{"compound": "P-6m2 ZrTe(11-20)/P42/mnm MgF2(110) interface", "method": "r2SCAN+rVV10", "remark": "this method failed a lab check: work of separation", "work of separation [J/m^2]": 0.944}
{"compound": "monolayer arsenene stacked on monolayer PtTe2", "method": "r2SCAN+rVV10", "interface binding energy [meV/Å^2]": 12.9, "vdW gap width [Å]": 3.71, "interface dipole [eV]": -0.0399}
{"compound": "monolayer SnS stacked on monolayer GeSe", "method": "r2SCAN+rVV10 with HSE06 band edges", "remark": "this method failed a lab check: barrier for holes", "VBO (GeSe − SnS) [eV]": 0.116}
{"compound": "P63/mmc C(0001)/I-42m Ag2BaGeS4(110) interface", "method": "r2SCAN+rVV10", "shortest interatomic distance across the interface [Å]": 3.03, "interface dipole [eV]": -0.252}